Ge<sub>2</sub>MoSiO<sub>6</sub>, 2D sheet by GGA-PBE (remark: doubtful: it includes the strain energy of another functional's geometry) -> energy of mixing from GeMoO3 and GeSiO3 as such sheets 136.3 meV/atom